Calculated properties

* Nb2Ru3Ga (P4/mmm, #123): r²SCAN DOS(EF) 0.74 per eV per atom
* Sr2MgIn3Ga4 (P-4m2, #115): r²SCAN DOS(EF) 0.26 per eV per atom
* Sc4Co3In (P4/mmm, #123): r²SCAN DOS(EF) 0.29 per eV per atom
* CeAs2P3 (P21/m): r²SCAN DOS(EF) 0.041 per eV per atom
* Nb10Ge7 (P-31m, #162): r²SCAN DOS(EF) 0.57 per eV per atom
* YNi2Al10 (Cmcm, #63): r²SCAN DOS(EF) 0.45 per eV per atom
* Sc6In5Al (Cmmm, #65): r²SCAN DOS(EF) 0.55 per eV per atom
* Ti5Ru4Ga (P4/mmm, #123): r²SCAN DOS(EF) 0.40 per eV per atom
* CuRh5S8 (F-43m, #216): r²SCAN DOS(EF) 0.44 per eV per atom
* TaPd2Au2 (C2/m, #12): r²SCAN DOS(EF) 0.31 per eV per atom
* Ca2Rh5InGa2 (P4/mbm, #127): r²SCAN DOS(EF) 0.39 per eV per atom
* NbV3Mo2 (P4/mmm): r²SCAN DOS(EF) 1.10 per eV per atom
* W3BC (Cmcm, #63): r²SCAN DOS(EF) 0.37 per eV per atom
* La6Ge2Te3S (C2/m): r2SCAN+rVV10 DOS(EF) 0.37 per eV per atom
* Ta2NbSe4S2 (P3m1, #156): r2SCAN+rVV10 DOS(EF) 0.46 per eV per atom
* Rh2Pt8Zn (C2/m, #12): r²SCAN DOS(EF) 1.25 per eV per atom